Calculated properties

SrPH (R3m) / HSE06 hybrid DFT / net spin moment 0.00 μB per atom
Fe₈Ir (I4/mmm) / r2SCAN meta-GGA / net spin moment 2.50 μB per atom
Mg18Hg17AlS36 (C2) / r2SCANh / net spin moment 0.00 μB per atom
HgGa₄As₄S (Cm) / HSE06+D3 / net spin moment 0.00 μB per atom
Y₃AlN₂ (P6₃/mmc) / r2SCAN meta-GGA / net spin moment 0.00 μB per atom
Pt₂Ge₅ (C2/c) / r2SCAN meta-GGA / net spin moment 0.00 μB per atom
YPS (Pnma) / r2SCAN meta-GGA / net spin moment 0.00 μB per atom
Ba₂PBr (R-3m) / r2SCAN meta-GGA / net spin moment 0.00 μB per atom
Sc₅C (R-3m) / r2SCAN meta-GGA (remark: the magnetic order is undecided) / net spin moment 0.39 μB per atom
Ag₂Al₃ (Immm) / r2SCAN meta-GGA / net spin moment 0.00 μB per atom
Sc₄TiN₅ (R-3m) / r2SCAN+rVV10 / net spin moment 0.00 μB per atom
Sr₃Ga₂As₄ (C2/c) / r2SCAN+rVV10 / net spin moment 0.00 μB per atom